At the SOGGA11 level, the Pb_{Bi} defect (next to 4 Au and 6 Sb) in In3Au4Sb3Bi2 (Cm) (1 of 6 replaced) (remark: doubtful: it includes the strain energy of another functional's geometry) shows a substitution energy of -0.12 eV.